Relaxed structures from a DFT study of the reaction Si-O + CH3OH → Si-OCH3 + H-O of one molecule with one Si-O bond in borophosphosilicate glass with three B and two P to 14 Si (modelled as Si28B6P4O75)

They can include metastable forms, forms that only their symmetry keeps from distorting, and reference structures, such as a clean host or a free molecule. Many lattices were held, and may come from another functional. Learned potentials proposed many of the starting structures, and made any amorphous part.

A cell of the film with the gas or its products, at a minimum along the reaction's path (6 B, 1 C, 4 H, 76 O, 4 P and 28 Si atoms), relaxed in r2SCAN+rVV10:
119
Lattice="11.6022 -0.2262 0.2442 -0.2275 11.764 -0.137 0.246 -0.1383 11.7051" pbc="T T T"
O 1.36 9.564 -0.079
O 8.557 1.56 0.192
Si 5.78 8.595 0.174
O 4.769 9.767 0.531
O 5.221 7.124 0.622
O 9.801 3.755 0.74
O 8.313 10.83 0.749
O 2.651 3.489 0.828
Si 10.321 5.281 0.935
Si 9.392 0.432 0.971
O 7.181 8.776 0.98
O 4.81 0.439 1.134
O 0.23 5.613 1.18
O 1.855 7.43 1.208
H 2.227 1.333 1.255
P 1.622 8.917 1.275
B 7.926 9.779 1.527
Si 4.112 10.77 1.663
H 1.025 11.683 1.697
O 4.554 4.826 1.83
O 7.019 5.652 1.885
Si 5.473 6.158 1.906
O 2.768 9.699 1.89
P 3.099 4.236 1.994
O 9.374 6.074 1.977
C 1.912 0.743 2.115
B 1.144 6.263 2.056
O 0.341 9.207 2.1
B 8.106 6.306 2.399
O 9.613 0.874 2.538
O 2.241 5.415 2.5
O 3.115 0.233 2.758
H 1.405 1.402 2.823
O 8.32 9.736 2.834
O 5.023 10.503 2.98
O 0.546 6.883 3.225
O 3.245 3.316 3.274
O 5.138 6.959 3.265
O 7.907 7.217 3.391
Si 0.077 8.379 3.531
H 2.678 11.592 3.492
Si 8.589 8.582 3.935
P 9.139 0.857 4.034
O 7.576 1.02 3.954
O 10.152 8.328 4.139
O 5.295 2.18 4.494
O 9.568 2.268 4.593
O 0.953 9.165 4.606
Si 4.742 10.331 4.551
Si 3.821 2.806 4.699
O 9.41 11.516 4.706
Si 5.073 7.259 4.844
O 3.151 10.574 4.776
Si 6.406 1.179 5.099
O 5.078 8.861 5.082
O 0.348 1.959 5.226
O 2.897 1.632 5.326
O 5.578 11.48 5.31
O 3.688 6.64 5.38
O 7.909 8.817 5.386
O 1.477 5.084 5.466
Si 1.841 10.04 5.589
O 3.851 4.05 5.739
O 10.816 4.2 5.683
B 0.166 5.362 5.663
O 6.339 6.703 5.714
Si 10.631 2.6 5.794
Si 2.96 5.375 6.049
Si 1.519 1.268 6.099
O 1.131 11.422 6.054
O 11.404 6.382 6.396
Si 7.543 7.585 6.378
O 7.007 1.805 6.461
O 8.909 6.663 6.552
O 2.352 9.03 6.732
P 10.27 7.089 7.224
O 10.146 2.286 7.294
O 10.517 8.518 7.346
O 1.44 1.94 7.564
O 2.824 5.658 7.621
O 7.104 8.057 7.85
Si 6.916 1.519 8.054
Si 3.17 9.209 8.105
O 4.556 8.412 8.179
O 3.382 10.805 8.218
O 5.865 0.332 8.333
O 8.327 1.014 8.624
O 10.231 6.315 8.597
Si 9.791 1.665 8.737
O 3.672 1.655 8.815
O 6.495 2.856 8.864
Si 5.887 7.808 8.88
Si 4.424 0.244 9.029
Si 2.167 2.209 8.989
Si 2.363 5.345 9.137
O 10.752 0.479 9.235
O 5.726 6.224 9.194
O 2.189 3.763 9.306
O 2.212 8.663 9.276
O 0.95 6.019 9.453
O 0.544 10.698 9.691
O 9.848 2.821 9.886
B 4.84 5.521 9.968
Si 11.126 6.46 9.962
O 3.529 5.928 10.083
Si 0.986 9.24 10.122
O 1.375 1.443 10.175
O 6.239 8.517 10.28
Si 11.765 0.147 10.439
Si 6.282 3.186 10.448
O 11.348 8.007 10.378
O 4.513 -0.049 10.61
O 5.211 4.369 10.572
O 7.686 3.648 11.113
O 5.755 1.891 11.241
O 10.328 5.775 11.157
Si 9.104 2.917 11.338
B 5.118 0.735 11.564
O 11.068 0.121 11.915

A cell of the film with the gas or its products, at a minimum along the reaction's path (6 B, 1 C, 4 H, 76 O, 4 P and 28 Si atoms), relaxed in r2SCAN+rVV10:
119
Lattice="11.6022 -0.2262 0.2442 -0.2275 11.764 -0.137 0.246 -0.1383 11.7051" pbc="T T T"
B 4.809 0.922 0.095
Si 5.993 8.447 0.116
O 10.742 0.294 0.295
O 8.491 1.609 0.298
O 4.958 9.645 0.395
O 5.368 7.024 0.595
O 9.893 3.762 0.707
H 2.104 1.597 0.821
O 8.221 10.871 0.791
O 2.678 3.336 0.926
Si 10.365 5.306 0.923
Si 9.326 0.462 1.046
O 1.789 0.696 1.042
O 7.35 8.685 0.964
O 0.299 5.771 1.073
P 1.765 8.917 1.293
O 4.699 0.366 1.354
O 2.12 7.455 1.435
B 7.973 9.762 1.539
Si 4.338 10.553 1.554
O 4.533 4.803 1.818
O 2.843 9.882 1.82
Si 5.512 6.091 1.922
O 7.047 5.557 1.994
O 9.411 5.991 2.031
P 3.109 4.162 2.053
B 1.199 6.269 2.073
O 0.469 9.202 2.082
C 1.287 0.787 2.37
H 0.559 -0.014 2.525
H 0.787 1.747 2.545
O 2.19 5.303 2.516
B 8.147 6.241 2.452
O 9.561 0.878 2.611
O 8.359 9.736 2.843
O 5.181 10.333 2.908
H 2.094 0.676 3.11
O 0.549 6.852 3.218
O 5.125 6.961 3.224
O 3.307 3.313 3.36
O 7.958 7.206 3.391
Si 0.145 8.371 3.513
Si 8.645 8.572 3.928
P 9.141 0.863 4.116
O 7.584 1.06 4.065
O 10.217 8.359 4.09
Si 4.774 10.304 4.474
O 3.193 10.584 4.548
O 5.348 2.247 4.604
O 1.032 9.091 4.618
O 9.609 2.262 4.67
Si 3.863 2.839 4.806
Si 5.073 7.254 4.809
O 9.405 11.507 4.771
O 5.104 8.85 5.071
Si 6.404 1.182 5.194
O 0.398 1.965 5.285
O 3.683 6.646 5.348
O 5.559 11.468 5.264
O 2.97 1.649 5.42
O 7.949 8.785 5.372
O 1.474 5.083 5.491
Si 1.965 10.064 5.467
O 6.348 6.657 5.633
B 0.167 5.343 5.74
O 3.853 4.091 5.835
Si 10.661 2.554 5.891
O 10.822 4.162 5.853
O 1.205 11.392 5.987
Si 1.572 1.236 6.118
Si 2.946 5.42 6.077
Si 7.546 7.53 6.319
O 11.409 6.379 6.431
O 8.909 6.611 6.526
O 6.953 1.733 6.608
O 2.602 9.15 6.631
P 10.245 7.082 7.223
O 10.453 8.517 7.32
O 10.149 2.161 7.361
O 1.473 1.815 7.617
O 2.78 5.79 7.632
O 7.056 7.988 7.772
Si 3.169 9.25 8.123
Si 6.895 1.391 8.192
O 4.56 8.483 8.345
O 5.813 0.223 8.443
O 3.285 10.822 8.46
O 10.194 6.334 8.611
O 8.326 0.87 8.689
Si 9.777 1.56 8.809
Si 5.902 7.745 8.86
O 3.671 1.67 8.986
Si 2.148 2.213 9.029
O 6.479 2.675 9.085
Si 2.315 5.386 9.129
O 5.648 6.166 9.138
O 2.047 8.622 9.091
Si 4.395 0.244 9.201
O 2.155 3.794 9.194
O 10.762 0.417 9.35
O 0.899 6.03 9.5
O 9.764 2.765 9.911
O 0.618 10.738 9.905
B 4.797 5.481 9.969
Si 11.077 6.498 9.98
O 3.488 5.891 10.115
Si 0.985 9.219 10.126
O 1.309 1.556 10.241
O 6.476 8.345 10.24
O 11.293 8.049 10.395
Si 11.782 0.176 10.585
Si 6.25 3.154 10.624
O 5.191 4.356 10.608
O 4.562 0.012 10.786
O 7.666 3.676 11.223
O 10.265 5.823 11.175
Si 9.093 2.93 11.387
O 5.681 1.971 11.584
O 1.78 9.168 11.557

A cell of the film with the gas or its products, at a minimum along the reaction's path (6 B, 1 C, 4 H, 76 O, 4 P and 28 Si atoms), relaxed in r2SCAN+rVV10:
119
Lattice="11.6022 -0.2262 0.2442 -0.2275 11.764 -0.137 0.246 -0.1383 11.7051" pbc="T T T"
O 1.591 9.145 -0.014
O 8.303 1.592 0.21
Si 5.866 8.659 0.209
O 10.619 0.408 0.279
O 4.971 9.975 0.46
O 2.586 3.51 0.687
O 5.119 7.306 0.718
O 9.752 3.606 0.782
O 8.146 10.906 0.871
Si 9.197 0.529 1.038
Si 10.357 5.083 1.014
O 1.48 6.905 1.1
O 7.246 8.742 1.061
O 5.406 0.851 1.235
H 2.479 1.262 1.19
H 1.072 11.693 1.234
P 1.562 8.39 1.311
Si 4.623 11.15 1.501
B 7.983 9.763 1.594
O 4.471 4.879 1.655
O 0.019 5.143 1.716
O 9.287 6.083 1.704
O 3.007 11.171 1.67
C 2.19 0.399 1.794
O 6.935 5.704 1.772
P 3.096 4.147 1.895
Si 5.39 6.193 1.883
O 2.815 8.741 2.129
O 0.341 8.94 2.107
H 2.845 9.765 2.17
B 1.037 5.94 2.273
B 8.068 6.302 2.258
O 9.495 1.009 2.571
O 2.224 5.179 2.653
H 1.986 0.714 2.82
O 8.549 9.646 2.823
O 5.271 10.686 2.91
O 3.429 3.072 3.006
O 5.07 6.8 3.334
O 7.959 7.133 3.338
O 0.641 6.75 3.416
Si 0.145 8.252 3.641
Si 8.676 8.463 3.923
P 9.146 0.904 4.092
O 7.58 0.957 4.081
O 10.211 8.166 4.248
Si 4.737 10.411 4.416
O 3.136 10.619 4.424
O 5.359 2.219 4.509
Si 3.872 2.838 4.551
O 9.532 2.316 4.684
O 1.009 9.101 4.685
O 9.758 -0.198 4.821
Si 4.985 7.304 4.854
O 5.061 8.918 4.897
Si 6.386 1.176 5.173
O 0.382 2.112 5.227
O 2.941 1.757 5.303
O 3.836 4.237 5.338
O 7.927 8.778 5.32
Si 1.937 10.173 5.423
O 5.464 11.511 5.355
O 3.574 6.806 5.48
O 1.372 5.166 5.627
O 6.239 6.79 5.766
O 1.148 11.518 5.84
Si 10.602 2.588 5.897
B 0.059 5.394 5.873
Si 1.555 1.354 6.035
O 10.723 4.196 5.991
Si 2.93 5.412 5.983
Si 7.461 7.664 6.398
O 6.982 1.797 6.532
O 11.258 6.422 6.552
O 8.755 6.681 6.73
O 2.627 9.484 6.707
O 10.126 2.037 7.332
P 10.119 7.103 7.4
O 10.347 8.533 7.539
O 1.49 1.868 7.562
O 3.031 5.322 7.585
O 6.99 8.33 7.782
Si 6.841 1.603 8.127
Si 3.116 9.654 8.22
O 5.649 0.564 8.437
O 4.61 9.123 8.445
O 3.07 11.217 8.64
O 8.199 0.981 8.729
Si 9.741 1.454 8.78
O 6.524 3.024 8.838
O 10.095 6.312 8.776
O 5.295 6.627 8.906
Si 5.82 8.148 8.87
Si 1.968 2.291 9.05
Si 2.287 5.299 9.014
O 1.014 6.271 9.033
O 3.564 2.029 9.123
O 2.088 8.841 9.155
O 10.641 0.207 9.28
Si 4.294 0.6 9.301
O 1.68 3.84 9.3
B 4.755 5.764 9.813
O 9.922 2.601 9.927
Si 11.22 6.415 9.973
O 3.411 5.756 10.074
O 1.187 1.441 10.172
O 0.49 10.661 10.208
O 6.402 8.486 10.334
Si 0.998 9.171 10.274
Si 6.41 3.551 10.374
O 5.56 4.887 10.454
O 11.359 7.932 10.524
Si 11.629 0.109 10.562
O 4.628 0.381 10.871
O 7.884 3.854 10.95
O 10.857 5.484 11.206
O 5.761 2.428 11.318
Si 9.098 2.865 11.308
B 5.354 1.21 11.697

A cell of the film after the reaction (6 B, 1 C, 4 H, 76 O, 4 P and 28 Si atoms), relaxed in r2SCAN+rVV10:
119
Lattice="11.6022 -0.2262 0.2442 -0.2275 11.764 -0.137 0.246 -0.1383 11.7051" pbc="T T T"
O 1.588 9.165 -0.026
O 10.563 0.314 0.223
O 8.269 1.537 0.21
Si 5.86 8.579 0.214
O 4.887 9.843 0.377
O 2.636 3.537 0.607
O 9.715 3.551 0.773
O 5.086 7.237 0.812
O 8.09 10.849 0.857
Si 9.164 0.46 1.015
Si 10.383 5.002 0.994
O 1.241 6.942 0.999
H 2.449 1.249 1.123
O 7.202 8.687 1.105
O 5.341 0.704 1.217
H 1.202 -0.018 1.281
P 1.626 8.381 1.278
Si 4.462 11.009 1.432
H 3.722 7.898 1.492
O 2.869 11.088 1.514
B 7.93 9.73 1.614
C 2.134 0.374 1.697
O 4.572 4.752 1.695
O 0.051 5.027 1.693
O 9.368 6.054 1.698
P 3.112 4.144 1.84
O 7.024 5.666 1.762
Si 5.472 6.072 1.93
O 3.013 8.422 1.95
B 1.012 5.934 2.186
B 8.156 6.272 2.259
O 0.654 9.057 2.261
O 9.509 0.915 2.548
O 2.305 5.301 2.487
H 1.954 0.664 2.737
O 8.495 9.637 2.841
O 5.174 10.538 2.814
O 3.283 3.074 2.991
O 8.036 7.096 3.339
O 0.61 6.71 3.354
O 5.132 6.682 3.369
Si 0.229 8.229 3.67
Si 8.717 8.451 3.922
O 7.554 0.951 4.005
P 9.117 0.854 4.062
O 10.279 8.231 4.155
Si 4.7 10.323 4.34
O 5.302 2.159 4.388
O 3.102 10.513 4.402
Si 3.82 2.78 4.497
O 9.531 2.264 4.639
O 9.449 11.518 4.698
Si 5.02 7.239 4.872
O 1.037 8.932 4.853
O 5.084 8.851 4.86
Si 6.336 1.135 5.078
O 0.356 1.982 5.217
O 5.444 11.455 5.236
O 2.917 1.689 5.268
O 3.843 4.166 5.314
O 7.988 8.721 5.338
O 3.61 6.737 5.493
Si 1.973 10.074 5.473
O 1.394 5.123 5.564
B 0.08 5.325 5.833
O 6.276 6.743 5.783
Si 10.599 2.515 5.86
O 10.757 4.121 5.928
O 1.183 11.42 5.893
Si 1.551 1.264 6.028
Si 2.945 5.341 5.965
O 6.903 1.773 6.45
Si 7.499 7.612 6.409
O 11.27 6.336 6.547
O 8.777 6.61 6.733
O 2.746 9.411 6.723
O 10.101 2.017 7.307
P 10.143 7.026 7.401
O 1.493 1.827 7.54
O 10.377 8.455 7.537
O 3.02 5.22 7.564
O 7.013 8.274 7.794
Si 6.788 1.552 8.045
O 5.597 0.501 8.321
Si 3.152 9.571 8.258
O 8.153 0.937 8.64
O 4.638 9.044 8.554
Si 9.695 1.405 8.737
O 3.057 11.134 8.656
O 6.462 2.941 8.819
O 10.101 6.242 8.777
O 5.333 6.513 8.859
Si 5.852 8.038 8.883
Si 1.951 2.224 9.043
Si 2.283 5.23 8.996
O 1.014 6.202 9
O 3.542 1.948 9.14
O 2.086 8.758 9.149
O 10.589 0.148 9.225
Si 4.294 0.526 9.263
O 1.684 3.776 9.313
B 4.753 5.679 9.774
O 9.875 2.526 9.911
O 3.408 5.739 10.034
Si 11.233 6.34 9.969
O 1.132 1.373 10.137
O 0.44 10.585 10.125
Si 0.991 9.115 10.257
Si 6.372 3.453 10.364
O 5.509 4.787 10.448
O 6.451 8.287 10.364
Si 11.578 0.034 10.506
O 11.376 7.847 10.54
O 4.705 0.278 10.8
O 7.849 3.789 10.919
O 10.872 5.38 11.178
O 5.768 2.335 11.344
Si 9.063 2.805 11.296
B 5.365 1.096 11.685

A cell of the film after the gas was taken out (6 B, 75 O, 4 P and 28 Si atoms), relaxed in r2SCAN+rVV10:
113
Lattice="11.6022 -0.2262 0.2442 -0.2275 11.764 -0.137 0.246 -0.1383 11.7051" pbc="T T T"
Si 5.923 8.487 0.109
O 10.855 0.269 0.245
O 8.587 1.567 0.221
O 4.868 9.668 0.397
O 5.325 7.054 0.589
O 9.852 3.776 0.719
O 8.341 10.834 0.735
O 2.634 3.445 0.841
Si 10.342 5.318 0.902
O 7.282 8.738 0.947
Si 9.424 0.438 0.998
O 0.272 5.767 1.065
O 4.539 0.401 1.303
O 2.004 7.571 1.295
P 1.642 9.031 1.263
B 7.981 9.774 1.507
Si 4.248 10.593 1.542
O 4.549 4.804 1.812
O 2.73 9.985 1.802
O 7.041 5.592 1.946
Si 5.499 6.108 1.906
P 3.084 4.222 1.984
O 9.396 6.056 1.984
B 1.171 6.312 2.029
O 0.38 9.287 2.112
O 2.235 5.431 2.448
B 8.13 6.28 2.417
O 9.592 0.863 2.573
O 8.332 9.75 2.823
O 5.092 10.39 2.891
O 0.546 6.908 3.178
O 5.121 6.965 3.22
O 3.226 3.353 3.295
O 7.926 7.228 3.37
Si 0.101 8.406 3.516
Si 8.608 8.592 3.918
O 7.568 1.07 4.003
P 9.127 0.865 4.071
O 10.172 8.35 4.106
O 5.306 2.241 4.495
Si 4.732 10.325 4.469
O 9.582 2.267 4.62
O 0.972 9.123 4.632
O 3.152 10.572 4.6
Si 3.823 2.845 4.712
O 9.367 11.511 4.744
Si 5.066 7.269 4.802
O 5.092 8.869 5.042
Si 6.372 1.206 5.124
O 0.363 1.963 5.242
O 5.538 11.492 5.23
O 2.931 1.654 5.333
O 1.479 5.105 5.438
O 3.683 6.663 5.356
O 7.918 8.808 5.364
Si 1.91 10.067 5.505
O 6.338 6.682 5.64
O 10.825 4.201 5.698
B 0.169 5.371 5.654
Si 10.651 2.599 5.814
O 3.851 4.085 5.758
Si 2.951 5.408 6.042
O 1.182 11.417 6.019
Si 1.552 1.261 6.079
Si 7.541 7.551 6.318
O 11.406 6.393 6.378
O 6.887 1.78 6.546
O 8.906 6.629 6.498
O 2.489 9.109 6.668
P 10.249 7.079 7.193
O 10.153 2.298 7.314
O 10.462 8.511 7.326
O 1.474 1.894 7.563
O 2.786 5.712 7.609
O 7.081 7.999 7.785
Si 6.88 1.436 8.133
Si 3.166 9.224 8.114
O 4.557 8.441 8.256
O 5.859 0.223 8.431
O 3.328 10.805 8.377
O 8.337 0.964 8.597
O 10.207 6.298 8.563
Si 9.768 1.68 8.749
Si 5.898 7.753 8.843
O 3.705 1.662 8.856
Si 2.184 2.199 8.984
O 6.453 2.701 9.05
Si 4.412 0.238 9.13
Si 2.331 5.352 9.119
O 5.68 6.174 9.143
O 2.124 8.627 9.191
O 10.748 0.534 9.29
O 2.183 3.764 9.253
O 0.909 5.999 9.458
O 0.504 10.703 9.676
O 9.747 2.859 9.876
Si 11.086 6.458 9.936
B 4.809 5.492 9.957
O 3.501 5.909 10.079
Si 0.941 9.236 10.078
O 1.403 1.44 10.181
O 6.395 8.403 10.231
O 11.3 8.007 10.351
Si 11.779 0.165 10.464
Si 6.225 3.147 10.601
O 5.19 4.367 10.601
O 4.486 0.021 10.727
O 10.267 5.793 11.131
O 7.638 3.623 11.239
Si 9.092 2.932 11.37
O 5.634 1.956 11.534
O 1.584 9.419 11.576
B 4.959 0.8 11.746

A cell of the film with the gas or its products, at a minimum along the reaction's path (6 B, 1 C, 4 H, 76 O, 4 P and 28 Si atoms), relaxed in r2SCAN+rVV10:
119
Lattice="11.6022 -0.2262 0.2442 -0.2275 11.764 -0.137 0.246 -0.1383 11.7051" pbc="T T T"
O 0.99 9.717 -0.056
Si 5.871 8.505 0.053
B 4.714 1.058 0.167
O 4.966 9.778 0.445
O 5.213 7.109 0.552
O 9.884 3.454 0.68
O 8.471 10.652 0.665
O 2.443 3.309 0.84
O 7.308 8.613 0.781
Si 10.209 5.011 0.949
Si 9.496 0.301 0.952
H 1.055 0.604 1.098
O 2.301 7.829 1.081
P 1.704 9.159 1.203
O 0.111 5.438 1.259
O 4.704 0.499 1.424
B 7.993 9.632 1.398
O 4.32 4.849 1.585
O 2.668 10.325 1.588
Si 4.265 10.684 1.559
O 6.829 5.468 1.84
Si 5.328 6.097 1.81
P 2.997 4.101 1.924
C 0.473 0.66 2.013
O 9.206 5.649 2.029
O 10.647 11.381 1.952
H 0.198 1.702 2.209
B 0.9 5.859 2.283
O 0.581 9.259 2.278
O 8.954 1.095 2.409
B 7.952 6.047 2.358
O 2.1 5.231 2.548
O 8.18 9.594 2.756
H 1.034 0.25 2.853
H 10.279 11.226 2.889
O 4.932 10.343 2.979
O 3.367 3.255 3.181
O 0.509 6.789 3.211
O 4.984 6.829 3.203
O 7.804 7.048 3.267
Si 0.07 8.308 3.51
O 10.093 8.187 3.845
Si 8.513 8.401 3.79
P 8.897 0.849 3.927
O 7.393 0.682 4.269
O 9.535 11.506 4.254
Si 4.486 10.16 4.517
O 5.199 2.058 4.587
O 9.274 2.214 4.607
O 2.886 10.289 4.572
Si 3.72 2.687 4.651
Si 4.95 7.119 4.788
O 0.69 8.913 4.847
O 2.691 1.505 5.029
O 4.938 8.714 5.047
O 0.126 1.901 5.17
Si 6.154 0.97 5.29
O 7.908 8.626 5.273
O 1.329 5.002 5.406
O 3.585 6.476 5.351
O 5.178 11.324 5.403
O 10.669 4.164 5.475
B 0.019 5.277 5.617
O 6.253 6.565 5.603
Si 1.666 9.947 5.583
Si 10.431 2.583 5.705
O 3.647 3.883 5.74
Si 1.377 1.208 5.929
O 0.978 11.37 5.949
Si 2.808 5.245 6.028
Si 7.449 7.444 6.287
O 11.266 6.234 6.473
O 8.765 6.478 6.596
O 6.664 1.563 6.689
O 2.257 9.152 6.848
O 9.937 2.382 7.215
P 10.111 6.923 7.292
O 1.516 1.956 7.35
O 10.309 8.358 7.413
O 2.645 5.551 7.588
O 6.935 8.022 7.691
O 4.396 8.354 8.196
Si 6.819 1.26 8.269
Si 3.018 9.166 8.257
O 8.328 0.822 8.562
Si 9.731 1.606 8.614
O 3.26 10.706 8.644
O 5.859 0.044 8.726
O 3.732 1.554 8.682
O 10.107 6.138 8.658
Si 2.205 2.083 8.81
Si 5.775 7.746 8.772
O 10.849 0.487 8.854
O 6.454 2.581 9.122
Si 2.271 5.199 9.122
O 5.621 6.157 9.051
Si 4.351 0.182 9.283
O 2.167 3.606 9.269
O 2.052 8.516 9.375
O 0.848 5.823 9.508
O 0.269 10.492 9.466
O 9.777 2.69 9.818
O 1.456 1.165 9.9
B 4.804 5.452 9.896
O 3.473 5.772 10.026
Si 11.027 6.283 10.014
Si 11.713 0.037 10.142
Si 0.78 9.146 10.14
O 6.222 8.422 10.16
O 11.217 7.823 10.44
Si 6.281 3.148 10.634
O 5.297 4.403 10.587
O 4.316 0.205 10.895
O 7.734 3.55 11.21
O 10.244 5.591 11.222
Si 9.095 2.674 11.304
O 10.981 0.226 11.549
O 5.636 2.061 11.638
O 8.753 1.179 11.769

A cell of the film with the gas or its products, at a minimum along the reaction's path (6 B, 1 C, 4 H, 76 O, 4 P and 28 Si atoms), relaxed in r2SCAN+rVV10:
119
Lattice="11.6022 -0.2262 0.2442 -0.2275 11.764 -0.137 0.246 -0.1383 11.7051" pbc="T T T"
Si 5.817 8.374 0.066
O 4.796 9.57 0.388
O 5.219 6.929 0.509
O 9.716 3.552 0.599
H 1.901 1.638 0.695
O 8.029 10.752 0.724
O 2.483 3.336 0.804
Si 9.125 0.346 0.93
O 1.613 0.725 0.897
Si 10.164 5.075 0.898
O 7.183 8.564 0.918
O 0.093 5.394 1.175
O 4.698 0.358 1.288
P 1.8 8.939 1.259
O 2.41 7.618 1.437
B 7.813 9.64 1.479
Si 4.233 10.561 1.511
O 2.666 10.142 1.743
O 4.329 4.761 1.786
O 6.852 5.448 1.941
Si 5.334 6.036 1.858
P 2.956 4.047 1.985
O 9.225 5.738 2.018
O 0.435 9.081 2.023
C 1.086 0.761 2.215
B 0.837 5.802 2.249
H 0.169 11.685 2.203
H 0.533 1.691 2.4
B 7.971 6.084 2.411
O 9.371 0.812 2.48
O 2.013 5.144 2.575
O 8.235 9.611 2.77
O 5.06 10.292 2.87
H 1.88 0.67 2.97
O 3.175 3.114 3.218
O 0.367 6.697 3.172
O 5.009 6.907 3.17
O 7.841 7.078 3.325
Si 0.057 8.262 3.408
Si 8.54 8.445 3.847
P 8.997 0.78 3.996
O 7.439 0.958 3.983
O 10.119 8.246 3.967
Si 4.635 10.222 4.427
O 5.206 2.148 4.515
O 9.473 2.181 4.545
O 3.05 10.47 4.502
O 0.925 8.906 4.576
O 9.295 11.429 4.636
Si 3.711 2.712 4.701
Si 4.938 7.179 4.754
O 4.981 8.772 5.027
Si 6.264 1.091 5.114
O 0.258 1.876 5.188
O 5.411 11.389 5.224
O 2.825 1.525 5.324
O 3.542 6.562 5.272
O 7.863 8.666 5.299
O 1.301 5.011 5.416
Si 1.815 9.943 5.404
O 6.21 6.58 5.588
O 3.674 3.997 5.683
Si 10.506 2.439 5.792
O 10.663 4.05 5.811
O 1.026 11.277 5.872
Si 1.419 1.119 6.017
B 11.601 5.01 5.976
Si 2.79 5.331 5.978
Si 7.41 7.451 6.273
O 6.821 1.67 6.512
O 11.247 6.244 6.485
O 8.75 6.508 6.537
O 2.441 9.077 6.606
O 9.97 1.995 7.237
P 10.081 6.984 7.239
O 10.305 8.419 7.293
O 1.339 1.699 7.518
O 2.642 5.673 7.539
O 6.906 7.959 7.706
Si 6.717 1.316 8.089
Si 3.001 9.178 8.098
O 5.606 0.172 8.311
O 4.411 8.44 8.286
O 3.101 10.746 8.462
O 8.129 0.757 8.603
Si 9.601 1.403 8.689
O 10.008 6.283 8.651
Si 5.755 7.712 8.8
Si 1.962 2.118 8.948
O 3.487 1.587 8.984
O 6.313 2.612 8.97
Si 2.165 5.289 9.037
O 1.975 3.701 9.1
O 5.504 6.131 9.06
O 1.897 8.517 9.062
Si 4.237 0.17 9.157
O 10.572 0.248 9.222
O 0.753 5.938 9.414
O 9.619 2.612 9.788
O 0.455 10.631 9.818
B 4.653 5.435 9.879
O 3.335 5.809 10.014
Si 10.955 6.413 9.982
O 1.068 1.478 10.125
Si 0.869 9.135 10.127
O 6.308 8.309 10.19
O 11.187 7.944 10.441
Si 11.588 0.054 10.471
Si 6.11 3.111 10.505
O 5.064 4.318 10.52
O 4.519 -0.061 10.726
O 7.546 3.605 11.08
Si 8.919 2.771 11.248
O 10.199 5.696 11.194
O 5.545 1.958 11.489
O 1.683 9.174 11.524
B 4.994 0.743 11.725
O 10.784 0.044 11.881
O 8.511 1.322 11.853

A cell of the film with the gas or its products, at a minimum along the reaction's path (6 B, 1 C, 4 H, 76 O, 4 P and 28 Si atoms), relaxed in r2SCAN+rVV10:
119
Lattice="11.6022 -0.2262 0.2442 -0.2275 11.764 -0.137 0.246 -0.1383 11.7051" pbc="T T T"
B 4.587 1.235 0.184
O 8.78 1.129 0.292
O 7.286 9.188 0.318
O 4.797 9.971 0.378
H 0.627 1.877 0.707
O 5.365 7.381 0.695
Si 9.907 0.074 0.793
O 2.473 3.448 0.764
O 9.954 3.378 0.782
Si 10.245 4.958 0.908
P 1.675 9.209 1.135
O 0.13 5.487 1.218
O 2.374 7.922 1.158
O 9.002 10.506 1.205
O 4.499 0.656 1.427
O 4.248 5.107 1.427
B 7.991 9.63 1.395
O 2.513 10.468 1.522
Si 4.11 10.835 1.536
C 0.397 1.618 1.74
P 3.032 4.243 1.845
O 6.823 5.481 1.761
Si 5.366 6.216 1.805
O 9.202 5.628 1.92
O 10.769 0.632 2.064
O 0.469 9.301 2.122
H 1.206 1.013 2.157
H 0.27 2.534 2.319
B 0.891 5.917 2.263
B 7.963 5.918 2.375
O 2.077 5.27 2.563
O 7.707 9.17 2.653
O 4.816 10.476 2.936
O 3.564 3.391 3.041
O 0.477 6.864 3.16
H 10.133 0.091 3.328
O 5.05 6.761 3.278
Si -0.025 8.382 3.395
O 7.874 6.722 3.473
O 9.994 8.253 3.615
Si 8.406 8.228 3.757
O 9.392 11.388 3.928
O 2.77 10.153 4.421
O 7.317 0.482 4.503
O 5.195 2.026 4.545
Si 3.748 2.725 4.505
Si 4.375 10.163 4.456
O 2.638 1.577 4.765
Si 4.925 7.133 4.838
O 0.515 8.992 4.776
O 9.185 1.978 4.912
O 4.923 8.743 4.96
P 8.786 0.439 5.067
O 0.074 1.873 5.075
O 7.928 8.548 5.264
Si 6.004 0.913 5.385
O 10.635 4.119 5.416
O 1.303 4.972 5.378
O 3.531 6.506 5.362
Si 1.585 9.949 5.498
O 4.901 11.329 5.454
O 3.649 3.888 5.624
Si 1.394 1.246 5.749
O 6.184 6.607 5.734
Si 10.432 2.559 5.79
B 11.589 5.023 5.782
O 1.011 11.422 5.845
Si 2.792 5.218 5.987
O 11.217 6.239 6.316
Si 7.456 7.433 6.342
O 8.894 -0.041 6.442
O 8.732 6.415 6.658
O 6.451 1.558 6.787
O 2.215 9.249 6.802
O 1.56 2.029 7.151
P 10.123 6.832 7.279
O 10.163 2.477 7.376
O 10.303 8.256 7.5
O 2.666 5.422 7.569
O 7.009 8.085 7.742
O 4.404 8.224 7.878
Si 3.059 9.054 8.155
O 3.705 1.243 8.383
Si 6.738 1.314 8.354
Si 9.815 1.526 8.635
Si 2.259 1.933 8.603
O 10.262 5.927 8.565
O 10.743 0.208 8.693
Si 5.734 7.754 8.67
O 8.268 1.145 8.754
O 5.939 -0.003 8.866
O 3.424 10.455 8.854
O 5.669 6.166 8.96
Si 2.396 5 9.105
O 0.458 10.217 9.118
O 6.192 2.604 9.178
O 2.378 3.396 9.222
O 2.152 8.248 9.233
Si 4.383 0.077 9.289
O 1.423 0.982 9.602
O 0.959 5.566 9.555
Si 11.787 -0.279 9.817
B 4.976 5.437 9.887
Si 11.141 6.07 9.948
O 10.13 2.391 9.994
O 3.615 5.549 10.005
Si 0.893 8.935 9.976
O 5.878 8.507 10.078
O 11.33 7.618 10.358
Si 6.344 3.162 10.693
O 5.686 4.619 10.707
O 4.22 0.448 10.85
O 7.892 3.236 11.143
O 10.283 5.412 11.127
O 11.161 -0.338 11.293
Si 9.287 2.475 11.382
O 1.302 9.47 11.469
Si 6.014 8.622 11.668
O 5.587 2.21 11.755
